Calculated properties

Compound & Symmetry & Theory & Volume per atom [Å3/atom] \\
\hline
AgCuHgGeSe4 & C2 & DFT (r2SCAN) & 24.8 \\